Computed values

Ni2CeGe2 (I4/mmm) | PBEsol | volume per atom: 16.1 A^3/atom
Al4Ni3Pt (R3), gallium substituting for aluminum (next to 6 Al, 6 Ni and 1 Pt), 12.5% Ga | PBEsol | lattice parameter a: 6.585 Å | c-axis lattice parameter: 8.109 Å | mean dopant–neighbour distance over the 13 closest atoms: 2.689 Å | volume change per atom: 0.108 %
Nb4C2PS (P-6m2), neutral vacant carbon site, under +2.4% of biaxial strain in the (0001) plane, 32-atom cell | PBEsol | near-Fermi-level density of states (DOS, window half-width ≈ 0.4 eV): 0.393 states/eV per atom
AlGaIn2AsP3 (Cm) | GFN1-xTB (tight binding) | volume per atom: 23.7 A^3/atom
HfAl2CdO6 (P-3m1), (11-20) surface plane, 3.4 Å film | HSE06@PBE | calculated bandgap: 4.42 eV
B1 CsI, (001) surface plane, 15.3 Å film | PBEsol | E_vac − E_VBM: 5.48 eV [measured: CsI (Pm-3m): ionisation energy = 6.4 eV (photoemission threshold)]
WMoSe2Te2 (P-6m2), S substituting for Se, 1 in 8 | rev-vdW-DF2 | energy of substitution: -0.49 eV
TiGeSi (Fdd2) | r2SCAN | near-Fermi-level density of states (DOS, window half-width ≈ 0.2 eV): 0.335 states/eV per atom
LuGaO3 (Cm) | WC | electron effective mass m*: 0.30 m_0
CdMgSe2 (Pmn21), (100) surface plane, 8.5 Å film | HSE06@PBE | E_vac − E_VBM: 6.62 eV
C14 ScMn2 (P63/mmc), (10-10) surface, 4.2 Å film | r2SCAN (remark: doubtful) | near-Fermi-level density of states (DOS, window half-width ≈ 0.2 eV): 1.025 states/eV per atom
fct FePt, (110) surface plane, 3.8 Å film | MACE-MPA-0 (machine-learned potential) | γ_surf: 2.05 J/m2
Cd4MnS5 (Cm), neutral Cd vacancy (site 4 of 4), 30-atom cell | HSE06 (remark: doubtful: the moment doesn't fit the electron count, so bands are partly filled on this k-mesh) | calculated widest gap in the density of states around EF: 1.731 eV | calculated HOMO-LUMO gap: 0.000 eV | total spin moment per cell: 14 μ_B | maximum site-projected spin moment: 4.391 μ_B
MnP-type NiGe, (010) surface plane, 7.0 Å film | PBE | average nearest-neighbor distance: 2.348 Å | z_max − z_min of the slab's atomic positions: 5.270 Å | minimum interatomic distance: 2.335 Å
B1 LiCl | r2SCAN | calculated bandgap: 7.29 eV [measured: band gap = 9.5 eV (approximate, exciton absorption not clearly separated, optical absorption)]
Mg4SnSiO8 (F-43m), Cd substituting for Mg, 1 in 8 | AM05 (remark: doubtful: it includes the strain energy of another functional's geometry) | energy of substitution: 3.77 eV